Computed values

At the r²SCAN level, tetragonal vanadium diantimonide (VSb2) (space group I4/mcm) shows a calculated band gap Eg of 0.00 eV.